Calculated properties

* LuPb (space group Cmcm, orthorhombic): r2SCAN+SOC D(E) averaged from about 0.2 eV below to about 0.2 eV above EF 0.480 states/eV per atom, avg. Fermi velocity vF 5.313 10⁵ m/s
* NbMoRuPt (space group Ama2): DFT (PBEsol) D(E) averaged from about 0.2 eV below to about 0.2 eV above EF 0.933 states/eV per atom
* NbPt (space group Pmma), -1.6% uniaxial strain along [001]: hybrid DFT (HSE06) D(E) averaged from about 0.2 eV below to about 0.2 eV above EF 0.600 states/eV per atom, avg. Fermi velocity vF 5.115 10⁵ m/s, E_strained − E_unstrained 4.472 meV per atom, uniaxial normal stress (compression negative) -5.847 GPa
* GdAgO (space group P4/nmm, tetragonal): DFT (PBEsol) D(E) averaged from about 0.2 eV below to about 0.2 eV above EF 0.150 states/eV per atom, electron spin polarization in an energy window around EF -15.94 %, VRH shear modulus G 30.01 GPa, VRH Young's modulus 79.36 GPa, elastic tensor component C11 128.5 GPa, elastic tensor component C12 63.21 GPa
* YTiB4 (space group Immm, orthorhombic): MS2 D(E) averaged from about 0.2 eV below to about 0.2 eV above EF 0.244 states/eV per atom
* TiHfAu (space group P-3m1): DFT (LDA) D(E) averaged from about 0.2 eV below to about 0.2 eV above EF 1.073 states/eV per atom
* Nb2Pt (space group I4/mcm, tetragonal): r2SCAN+SOC D(E) averaged from about 0.2 eV below to about 0.2 eV above EF 0.836 states/eV per atom
* MgScZr2N (space group P4/mmm, tetragonal): MS-PBEl D(E) averaged from about 0.2 eV below to about 0.2 eV above EF 0.458 states/eV per atom
* RbK3N4F2 (space group Cm), at 5 GPa: DFT (r2SCAN) D(E) averaged from about 0.2 eV below to about 0.2 eV above EF 0.403 states/eV per atom
* Mg3ZnCd (space group Imm2, orthorhombic): HSEsol D(E) averaged from about 0.2 eV below to about 0.2 eV above EF 0.261 states/eV per atom
* LuGeTe (space group P4/nmm, tetragonal), keeping the ScGeTe lattice: optB88-vdW D(E) averaged from about 0.2 eV below to about 0.2 eV above EF 0.472 states/eV per atom
* TaNbAsP (space group Pmm2), -1% biaxial strain in the (001) plane: DFT (r2SCAN) D(E) averaged from about 0.2 eV below to about 0.2 eV above EF 0.106 states/eV per atom, E_strained − E_unstrained 3.994 meV per atom, average of the two in-plane principal stresses (tension taken as positive) -3.766 GPa
* IrPt (space group R-3m), on the lattice of IrRh: DFT (PBEsol) D(E) averaged from about 0.2 eV below to about 0.2 eV above EF 1.240 states/eV per atom, avg. Fermi velocity vF 5.170 10⁵ m/s, intraband plasma frequency ωp (isotropic average) 8.917 eV, ωp (basal plane) 8.732 eV, bare c-axis plasma frequency ωp,c 9.276 eV, ρ0λ averaged over transport directions 4.040 10⁻¹⁶ Ω m²
* RhPt2Al4 (space group R-3m, rhombohedral): r2SCAN+SOC D(E) averaged from about 0.2 eV below to about 0.2 eV above EF 0.133 states/eV per atom
* InCrO2 (space group R-3m, rhombohedral), under biaxial strain of +1.5% in the (11-20) plane, other dimensions fixed: DFT (PBEsol) D(E) averaged from about 0.2 eV below to about 0.2 eV above EF 0.388 states/eV per atom, avg. Fermi velocity vF 2.614 10⁵ m/s, maximum spin magnetic moment on a single atom 2.460 μB, E_strained − E_unstrained 5.527 meV per atom, average of the two in-plane principal stresses (tension taken as positive) 4.361 GPa
* CaInSeS (space group R3m): hybrid DFT (HSE06) D(E) averaged from about 0.2 eV below to about 0.2 eV above EF 0.587 states/eV per atom, avg. Fermi velocity vF 2.777 10⁵ m/s, VRH shear modulus G 24.08 GPa, VRH Young's modulus 62.56 GPa, elastic tensor component C11 72.62 GPa, elastic tensor component C12 39.68 GPa